[HISS] •Si≡Si3 defect near the SiO₂/Si(001) interface in model 3, 0.8 Å into the Si from interface 2, total charge +1, reaction: Si-H + H in a bond of the channel → bare Si + H2 (remark: one path at one site in one model; the H2 is bound to the site; the reactants have a lower arrangement; the same calculation in HSE06 missed its lab check): activation energy of the forward reaction = 0.99 eV, ΔE_rxn = 0.56 eV
[r2SCAN] regular network O atom close to the interface in model 2 of amorphous SiO₂ on amorphous InGaZnO₄, 0.5 Å into the amorphous InGaZnO4 from interface 1, total charge +1, reaction: O-H → H on another O, sought towards the channel's middle (remark: one path at one site in one model; may include a change elsewhere in the stack; not checked against measurements): activation energy of the forward reaction = 0.38 eV, reverse barrier = 0.38 eV, ΔE_rxn = 0.00 eV